Computed values

Calculations on V_{C}× (5-fold site) in monoclinic KLaC₄ (C2) (24-atom cell) with DFT (PBEsol) yield a calculated largest E_g near the Fermi energy of 0.610 eV and a calculated energy of the lowest unoccupied state relative to the highest occupied state of 0.304 eV.